Simulation summary

Within SevenNet-l3i5+D3(BJ) (machine-learned potential), corundum-type In2O3 in R-3c is found to have an energy relative to the Ia-3 structure of 18.11 meV/atom.